[PBEsol] In2BNSb2 in Cm: density of states within about 0.2 eV of the Fermi level = 0.224 states/eV per atom
[PBEsol] Ru5Ni in P4/mmm: density of states within about 0.2 eV of the Fermi level = 1.237 states/eV per atom, shear modulus (Hill average) = 176.2 GPa, Young's modulus (Hill average) = 445.7 GPa, elastic constant C11 = 589.4 GPa, elastic constant C12 = 130.3 GPa, elastic constant C13 = 241.2 GPa
[PBEsol] Zr2Ta2Rh in I4/mmm: density of states within about 0.2 eV of the Fermi level = 0.971 states/eV per atom, shear modulus (Hill average) = 56.21 GPa, Young's modulus (Hill average) = 151.6 GPa, elastic constant C11 = 229.6 GPa, elastic constant C12 = 134.7 GPa, elastic constant C13 = 134.2 GPa
[LAK] L12 TiAl3 in Pm-3m: density of states within about 0.2 eV of the Fermi level = 0.544 states/eV per atom, mean Fermi velocity = 5.510 10⁵ m/s, energy relative to the I4/mmm structure = 22.30 meV/atom